Computed values

SnTiS4 (space group P2/m, no. 10), freestanding sheet, layer number N = 1; PBE+D3(BJ); mean distance to the nearest neighbour 2.472 Å; height between the outermost atoms 2.923 Å; lattice constant a 3.516 Å; lattice constant b 6.220 Å
orthorhombic nickel monosilicide(110) surface (space group Pnma, no. 62), film 5.6 angstroms in thickness; vdW-DF2; calculated band gap 0.00 eV; vs expt.: bulk NiSi (Pnma): band gap = 0 eV (metallic, no gap)
defect chalcopyrite cadmium gallium telluride (space group I-4, no. 82), neutral Te vacancy, 35-atom supercell, referenced to the pure elements; PBE+D3(BJ) (remark: doubtful: it includes the strain energy of another functional's geometry); defect formation energy 2.13 eV
HgCs2GeCl6 (space group Amm2, no. 38); DFT-PBE; density of states within about 0.4 eV of the Fermi level 0.042 states/eV per atom
GeSi5N8 (space group Pm), neutral N vacancy (site 5 of 8), 28-atom cell; DFT (LDA) (remark: doubtful); net spin moment of the cell 0.404 μB; largest spin moment on one atom 0.057 μB
Ta2ZrC3(10-10) surface (space group P-3m1, no. 164), film 8.3 angstroms in thickness; SCAN; calculated band gap 0.00 eV
Mg4AsBr5 (space group P-62m); DFT (r2SCAN); hole mass (harmonic mean over directions) 1.779 m_e; shear modulus (Hill average) 10.07 GPa; Young's modulus (Hill average) 27.24 GPa; elastic constant C11 40.86 GPa; elastic constant C12 33.61 GPa; elastic constant C13 14.19 GPa
Ti2CO(11-20) surface (space group R-3m, no. 166), film 9.0 angstroms in thickness; PBEsol+U (remark: doubtful: it includes the strain energy of another functional's geometry); surface energy 2.75 J/m2